Computed values

RPBE//r2SCAN+rVV10 predicts that the reaction F* + H* → HF(g) (recombinative desorption) at neighbouring atoms of two dimers in one row (Ge-F and Ge-H) on otherwise bare Ge(001)-(2×1) (A = 2.56 nm² per surface cell) (remark: r2SCAN+rVV10 missed its lab check on barriers) has an activation barrier of 1.47 eV and a reverse barrier (from the adsorbed products) of 0.55 eV.

r2SCAN+rVV10 gives the etch step (*O)SiF3 + HF(g) + MeOH(g) → *OH + CH3OH(g) + SiF4(g) (HF breaking the last Si-O back bond, with MeOH as the proton's relay; once the site has reacted with 2 HF) on amorphous SiO2 with 4.1 OH per nm² (at the Si that starts bonded to F at 1.56, F at 1.57, F at 1.57 and O at 1.60 Å, whose 1.60 Å bond breaks, 1.45 nm² cell) (remark: this method missed its lab check on barriers; a higher saddle may lie on the way; a lower path may exist; one patch of a glass that a learned potential made; one site of one small amorphous model; the saddle covers only a later part of the step; the surface is metastable, as it has a lower form) an activation barrier (from the start of the path) of 0.83 eV and a transition-state energy (relative to the separated reactants) of -0.63 eV.

rev-vdW-DF2//r2SCAN+rVV10 gives the etch step (*N)2SiF2 + HF(g) + NH3(g) → (*N)SiF3 + *NH + NH3(g) (HF breaking the Si-N back bond, with NH3 as the proton's relay; once the site has reacted with 1 HF) on β-Si3N4(10-10) surface with 4.5 NH2 and 4.5 NH groups per nm² (surface area of 1.32 nm² per cell) (remark: r2SCAN+rVV10 missed its lab check on barriers; a higher saddle may lie on the way; a lower path may exist; the saddle covers only part of the step) an activation barrier (from the adsorbed state) of 1.28 eV.

HSE06-D3(BJ)//r2SCAN+rVV10 gives the reaction CH3* + H* → CH2* + H2(g) (elimination from an adsorbed fragment; the group's H leaves with the other site's H, and its C atom bonds to that site) at two bonded surface atoms (In-CH3 and N-H) on otherwise uncovered (10-10) surface of InN (A = 1.61 nm² per surface cell) (remark: not checked against measurements; other bonds change too) an activation barrier of 3.82 eV and a reverse barrier (from an intermediate) of 2.49 eV.

r2SCAN+rVV10 predicts that the reaction Zn-O + NH3 → Zn-NH2 + H-O of one molecule with one Zn-O bond in amorphous-phase InGaZnO4 (at the bond with the most stable TS found) (remark: barely checked against measurements; a learned potential made the glass; probably about 0.2 eV too low, to judge by coupled cluster on molecules; the search is unsure in glasses with a metal; the molecule may have easier ways to react; the attacked bond doesn't fully break; a higher saddle may lie on the way; includes the molecule's move from another atom, where it may react more easily) has an activation barrier (from the molecule's lowest state beside the bond) of 0.65 eV.

rev-vdW-DF2//r2SCAN+rVV10 predicts that the etch step (*Si)GeH2Cl + H2O(g) → *SiH + GeH2Cl(OH)(g) (H2O breaking the last Ge-Si back bond) on hydrogen-terminated silicon (111) with one Si-H bond per top-layer atom (simulation cell of 1.15 nm²) (remark: r2SCAN+rVV10 missed its lab check on barriers; a lower path may exist) has an activation barrier (from the adsorbed state) of 1.74 eV, a transition-state energy (relative to the separated reactants) of 1.50 eV and a reverse barrier (from the adsorbed products) of 1.38 eV.

RPBE//r2SCAN+rVV10 gives the etch step *Ga + *AsH + HCl(g) + H2O(g) → *Ga-Cl + *AsH-H + H2O(g) (HCl splitting its H-Cl bond over Ga and AsH, with H2O as the proton's relay) on (2×2)-reconstructed GaAs(100) surface with singly H-capped As dimers (surface area of 1.28 nm² per cell) (remark: not checked against measurements) an activation barrier (from the adsorbed state) of 1.03 eV, a transition-state energy (relative to the separated reactants) of 0.97 eV and a reverse barrier (from the adsorbed products) of 1.32 eV.

r2SCAN+rVV10 gives the reaction AsH* → As* + H* (decomposition of an adsorbed fragment; the group's H moves to a surface Ge atom that is bonded to its site) bridging neighbouring atoms of two dimers in one row (Ge and Ge) on otherwise clean Si(001)-2×1, with its top layer of Ge (2.36 nm² cell) (remark: this method missed its lab check on barriers) an activation barrier of 0.95 eV and a reverse barrier of 0.68 eV.